{"formula": "perovskite CaTiO3 with 1 Ti replaced by Sc and 1 O by F in a supercell of 8 formula units", "case": "lowest arrangement found, stress-free, space group P1", "xc": "r2SCAN+rVV10", "remark": "not checked against measurements", "O character of the VBM": 0.94, "Ti weight at the conduction band minimum (CBM)": 0.95}
{"formula": "4H-carborundum", "case": "Ca(i) migration, path: the lowest for long-range travel within one plane, charge +2", "xc": "HSE06 hybrid DFT", "remark": "a rival form or path lies close; not checked against measurements", "migration volume ΔV_m = ∂E_m/∂P [Å³]": 4.9, "∂E_m/∂ε_biax in the (001) plane, tensile strain positive [meV/%]": 37, "min. dE_m/dε over orientations (uniaxial stress ∥ [100], tensile ε > 0) [meV/%]": 12, "upper limit over orientations of the slope of hopping barrier versus tensile strain, uniaxial loading along [100] [meV/%]": 16}